Computed values

Crystal; Space group; Theory; Voigt–Reuss–Hill shear modulus [GPa]; Aggregate Young's modulus Y (VRH) [GPa]; c11 [GPa]; c12 [GPa]; c13 [GPa]; c33 [GPa]
Hf₂CSi; R3̄m; PET-OMAD-S (machine-learned potential); 77.37; 199.2; 268.1; 88.10; 110.7; 250.2